Calculated properties

compound  space group  case  functional  remark  result
gas-phase ion-pair formation e⁻ + Fe(CO)3(py) → Fe(CO)2(py)⁻ + CO⁺ + e⁻  -  py: pyridine  ωB97M-V//ωB97X-D3(BJ)  not checked against measurements; a ground state's spin is unsure; spin-contaminated  thermodynamic energy threshold E_thr at 0 K 14.60 eV
adsorbate-free rutile-type SnO2(110)  -  ligand transfer O* + Hacnac → O-H* + acnac* (acnac = 4-iminopent-2-en-2-olate), which hands acnac to a top Sn atom (originally bonded to 5 O), 1.29 nm² surface cell  HSE06-D3(BJ)//r²SCAN+rVV10  not checked against measurements; sensitive to the slab's thickness  E_ads before reaction (negative = bound) -2.68 eV; energy of the product relative to the separated reactants -3.01 eV
amorphous Ga-Zn oxide (Ga:Zn = 2:1)  -  Zn atom (bonded to 5 O at 2.03 to 2.17 Å), defect-free, quenched sample 3  r²SCAN with semicore states  such values missed their lab check; a learned potential made the glass  electric quadrupole interaction constant C_Q(⁶⁷Zn) 19.9 MHz
wurtzite GaN  P63mc  Zn on Ga's site next to interstitial Li, charge 0, atom: Zn with 4 N at 1.93 to 2.11 Å and 1 Li at 2.24 Å, part of the defect  r²SCAN ΔSCF  such values missed their lab check, which had only other elements  Zn 2p core-level binding energy shift relative to substitutional Zn on the Ga site in charge state -1 0.80 eV; initial-state component of the Zn 2p XPS chemical shift, referenced to zinc substituting for gallium in the -1 charge state 0.86 eV; final-state screening term in ΔEB(Zn 2p) relative to Zn_Ga(q = -1) -0.06 eV